Computed values

compound & symmetry & case & theory & remark & defect formation energy [eV] \\
\hline
γ-GaSe & - & neutral Se-on-Ga antisite (site 2 of 2), 28-atom supercell at -1% equibiaxial strain parallel to (0001), Ga-rich growth conditions & PET-OMat-S+D3(BJ) (machine-learned potential) & - & 3.8 \\
tetragonal Pt$_3$Ni$_3$Sb$_2$ & P-4m2, tetragonal & neutral Sb-site vacancy (next to 4 Ni and 8 Pt), 32 atoms per supercell, pure elements as reference & PET-MAD-S 1.6 (machine-learned potential) & - & 0.8 \\
monoclinic Pb$_5$S$_4$Se & C2/m, monoclinic & neutral S self-interstitial, 30 atoms per supercell, pure elements as reference & optB86b-vdW & doubtful: it includes the strain energy of another functional's geometry & 1.5 \\
monoclinic Mo$_4$S$_2$SeTe$_5$ & Pm, monoclinic & neutral Te-site vacancy (site 5 of 5), 24 atoms per supercell, pure elements as reference & LDA & doubtful: it includes the strain energy of another functional's geometry & 3.2 \\
trigonal TiSiC$_2$ & P3m1, trigonal & neutral C-site vacancy (site 1 of 8), 48 atoms per supercell, pure elements as reference & LAK & doubtful: it includes the strain energy of another functional's geometry & 1.6 \\
PtCuAsS2 & Cmc21 & neutral S vacancy (next to 2 Cu and 2 Pt), 30-atom cell, from the pure elements & r²SCAN & - & 2.2 \\
calcite-type GaBO3 & R-3c & neutral B vacancy, 40-atom cell, from the pure elements & LDA & doubtful: it includes the strain energy of another functional's geometry & 11.0 \\
cubic Ga$_3$YN$_4$ & P-43m, cubic & neutral Ga-on-Y antisite, 32 atoms per supercell, pure elements as reference & LDA & doubtful: it includes the strain energy of another functional's geometry & 1.3 \\